Simulation summary

crystal & system & method & remark & result \\
\hline
reaction Ru(C2H5)Cp(CO)2* → Ru(CH3CH)Cp(CO)2* + H* on Ru(0001) & - & rev-vdW-DF2 & - & C-H bond length in the transition state (breaking bond) 1.46 Å; magnitude of the imaginary frequency at the transition state in the rigid-slab approximation 719 cm⁻¹; q_ads(TS), net Bader charge -0.85 e; zero-point energy contribution to the forward activation barrier -0.17 eV \\
step in which adsorbed CH3CHC(O)CHCHCCH and adsorbed O react to give adsorbed CH2CHC(O)CHCHCCH and adsorbed OH on Mo(110) & - & rev-vdW-DF2 & - & C-H bond length in the transition state (breaking bond) 1.56 Å; H–O distance in the transition state, forming bond 1.18 Å; magnitude of the imaginary frequency at the transition state in the rigid-slab approximation 1152 cm⁻¹; q_ads(TS), net Bader charge -3.12 e; zero-point energy contribution to the forward activation barrier -0.12 eV \\
H-elimination step cyclo[CCHCH(O)CH2CH2CH]* → cyclo[CCCH2CH2CH(O)CH]* + H* on an W(110) slab & - & rev-vdW-DF2 & - & C-H bond length in the transition state (breaking bond) 1.50 Å; magnitude of the imaginary frequency at the transition state in the rigid-slab approximation 965 cm⁻¹; q_ads(TS), net Bader charge -1.96 e; zero-point energy contribution to the forward activation barrier -0.13 eV \\
elementary step CH3C(CH2)CH3* + * → CH3C(CH)CH3* + H* on Ir(111) & - & rev-vdW-DF2 & - & C-H bond length in the transition state (breaking bond) 1.49 Å; magnitude of the imaginary frequency at the transition state in the rigid-slab approximation 694 cm⁻¹; q_ads(TS), net Bader charge -0.13 e; zero-point energy contribution to the forward activation barrier -0.14 eV \\
the reaction C2H4* → CH2CH* + H* on Al-terminated Al3Ti(110) & - & rev-vdW-DF2 & - & C-H bond length in the transition state (breaking bond) 1.54 Å; magnitude of the imaginary frequency at the transition state in the rigid-slab approximation 695 cm⁻¹; q_ads(TS), net Bader charge -1.53 e; zero-point energy contribution to the forward activation barrier -0.15 eV \\
loss of one H atom from adsorbed CH3CH2CH2CH2 to the Al/Sc-terminated Al3Sc(111) surface, leaving CH3CH2CH2CH* and H* & - & rev-vdW-DF2 & - & C-H bond length in the transition state (breaking bond) 1.62 Å; magnitude of the imaginary frequency at the transition state in the rigid-slab approximation 1116 cm⁻¹; q_ads(TS), net Bader charge -1.43 e; zero-point energy contribution to the forward activation barrier -0.17 eV \\
CH2CHCH2NC_ad → CH2CHCHNC_ad + H_ad on δ-Ni2Si (100) (Ni-terminated, axes b < a < c) & - & rev-vdW-DF2 & - & C-H bond length in the transition state (breaking bond) 1.58 Å; magnitude of the imaginary frequency at the transition state in the rigid-slab approximation 828 cm⁻¹; q_ads(TS), net Bader charge -0.41 e; zero-point energy contribution to the forward activation barrier -0.16 eV \\
reaction Rh(acac)(cod)* → Rh(cyclo[CH2CH2CHCHCH2CHCHCH])(acac)* + H* on Rh(111) precovered with 10.2 H per nm² & 1.57 nm² cell, acac: acetylacetonate, cod: 1,5-cyclooctadiene & rev-vdW-DF2 & - & C-H bond length in the transition state (breaking bond) 1.62 Å; magnitude of the imaginary frequency at the transition state in the rigid-slab approximation 794 cm⁻¹; q_ads(TS), net Bader charge -0.33 e; zero-point energy contribution to the forward activation barrier -0.19 eV \\
reaction Ti(N(CH3)2)3(Cp)* → Ti(CH3NCH2)(N(CH3)2)2(Cp)* + H* on Si-terminated C54-TiSi2(111) & - & rev-vdW-DF2 & the barrier may be too low, as DFT didn't follow the whole path & C-H bond length in the transition state (breaking bond) 1.96 Å; magnitude of the imaginary frequency at the transition state in the rigid-slab approximation 237 cm⁻¹; q_ads(TS), net Bader charge -0.52 e; zero-point energy contribution to the forward activation barrier -0.18 eV \\
reaction CH3* → CH2* + H* on Al/Ni-terminated NiAl(110) precovered with 5.3 CH3 per nm² & 0.94 nm² cell & rev-vdW-DF2 & - & C-H bond length in the transition state (breaking bond) 1.82 Å; magnitude of the imaginary frequency at the transition state in the rigid-slab approximation 747 cm⁻¹; q_ads(TS), net Bader charge -0.83 e; zero-point energy contribution to the forward activation barrier -0.14 eV \\
splitting of chemisorbed CH3CH2CH2CH into adsorbed CH3CH2CH2C and a hydrogen adatom on Si-terminated CoSi2(111) & - & rev-vdW-DF2 & - & C-H bond length in the transition state (breaking bond) 1.59 Å; magnitude of the imaginary frequency at the transition state in the rigid-slab approximation 767 cm⁻¹; q_ads(TS), net Bader charge -0.91 e; zero-point energy contribution to the forward activation barrier -0.16 eV \\
step in which adsorbed CH3CH2C(O)CHCHCHCH and adsorbed O react to give adsorbed CH3CH2C(O)CCHCHCH and adsorbed OH on Co(0001) & - & rev-vdW-DF2 & - & C-H bond length in the transition state (breaking bond) 1.44 Å; H–O distance in the transition state, forming bond 1.26 Å; magnitude of the imaginary frequency at the transition state in the rigid-slab approximation 1440 cm⁻¹; q_ads(TS), net Bader charge -1.85 e; zero-point energy contribution to the forward activation barrier -0.14 eV \\
loss of one H atom from adsorbed CHOH to the Al/Ir-terminated IrAl(110) surface, leaving COH* and H* & - & rev-vdW-DF2 & - & C-H bond length in the transition state (breaking bond) 1.30 Å; magnitude of the imaginary frequency at the transition state in the rigid-slab approximation 298 cm⁻¹; q_ads(TS), net Bader charge -0.25 e; zero-point energy contribution to the forward activation barrier -0.12 eV \\
the reaction Cu(hfac)(vtms)* + O* → Cu(CF3C(O)CC(CF3)O)(vtms)* + OH* on Cu(111) & hfac: hexafluoroacetylacetonate, vtms: vinyltrimethylsilane, SiC5H12 & rev-vdW-DF2 & - & C-H bond length in the transition state (breaking bond) 1.81 Å; H–O distance in the transition state, forming bond 1.05 Å; magnitude of the imaginary frequency at the transition state in the rigid-slab approximation 43 cm⁻¹; q_ads(TS), net Bader charge -1.24 e; zero-point energy contribution to the forward activation barrier -0.13 eV \\
the reaction CH* → C* + H* on N-terminated ε-TaN(10-11) & - & rev-vdW-DF2 & - & C-H bond length in the transition state (breaking bond) 1.90 Å; magnitude of the imaginary frequency at the transition state in the rigid-slab approximation 714 cm⁻¹; q_ads(TS), net Bader charge -1.44 e; zero-point energy contribution to the forward activation barrier -0.13 eV \\
reaction Cu(hfac)2* → Cu(CF3C(O)CC(CF3)O)(hfac)* + H* on Al-terminated θ-CuAl2(001) precovered with 0.5 hfac per nm² & 1.83 nm² cell, hfac: hexafluoroacetylacetonate & rev-vdW-DF2 & the surface itself rearranges & C-H bond length in the transition state (breaking bond) 1.84 Å; magnitude of the imaginary frequency at the transition state in the rigid-slab approximation 1316 cm⁻¹; q_ads(TS), net Bader charge -6.01 e; zero-point energy contribution to the forward activation barrier -0.25 eV \\